DFT results

1. amorphous Hf2Si2O5N2, reaction Hf-O + HBr → Hf-Br + H-O of one molecule with one Hf-O bond, at one 2.02 Å bond picked for a low transition state, with the attacked Hf bonded to 3 O and 2 N, and the leaving O to 1 Si and 1 Hf at an angle of 104° to the bond, at the transition state: r2SCAN+rVV10 (remark: a learned potential made the glass; the attacked bond doesn't fully break) imaginary wavenumber with the rest of the glass held still 347 cm-1, distance from the attacked Hf to the leaving O 2.07 Å, distance from the attacked Hf to the molecule's Br 3.04 Å, distance from the molecule's Br to the transferred H 1.45 Å, distance from the leaving O to the transferred H 1.84 Å
2. non-crystalline silicon oxycarbide containing 9 atom % C but no H (simulation cell Si42C10O64), reaction Si-O + H2S → Si-SH + H-O of one molecule with one Si-O bond, at one 1.63 Å bond picked as typical, with the attacked Si bonded to 4 O, and the leaving O to 2 Si at an angle of 134° to the bond, at the transition state: r2SCAN+rVV10 (remark: the glass is a bond-switching model) imaginary wavenumber with the rest of the glass held still 515 cm-1, distance from the attacked Si to the leaving O 1.89 Å, distance from the attacked Si to the molecule's S 2.43 Å, distance from the molecule's S to the transferred H 1.69 Å, distance from the leaving O to the transferred H 1.14 Å
3. GeS2 in non-crystalline form, reaction Ge-S + NH3 → Ge-NH2 + H-S of one molecule with one Ge-S bond, at one 2.15 Å bond picked for a low transition state, with the attacked Ge bonded to 3 S, and the leaving S to 2 Ge at an angle of 105° to the bond, at the transition state: r2SCAN+rVV10 (remark: a learned potential made the glass; the highest of 2 saddles) imaginary wavenumber with the rest of the glass held still 794 cm-1, distance from the attacked Ge to the leaving S 2.36 Å, distance from the attacked Ge to the molecule's N 1.88 Å, distance from the molecule's N to the transferred H 1.63 Å, distance from the leaving S to the transferred H 1.49 Å
4. hydrogenated amorphous silicon carbide (SiC:H) with 42% H (modelled as Si40C44H60), reaction Si-Si + CH3OH → Si-OCH3 + H-Si of one molecule with one Si-Si bond, at one 2.47 Å bond picked as typical, with the attacked Si bonded to 3 C and 1 Si, and the leaving Si to 3 C and 1 Si at angles of 94°, 119° and 126° to the bond, at the transition state: r2SCAN+rVV10 (remark: the glass is a bond-switching model) imaginary wavenumber with the rest of the glass held still 940 cm-1, distance from the attacked Si to the leaving Si 2.94 Å, distance from the attacked Si to the molecule's O 2.10 Å, distance from the molecule's O to the transferred H 1.19 Å, distance from the leaving Si to the transferred H 1.74 Å